The point defect P(C) (site 2 of 7) in Nb2Ta4HfC7 (R3m) (4.76% P doping) was studied in DFT (PBEsol), where its length of lattice vector a equals 3.180 Å, its lattice parameter c equals 54.53 Å, its mean dopant-site bond length (CN = 6) equals 2.436 Å and its atomic volume change ΔΩ/Ω0 equals 2.204 %.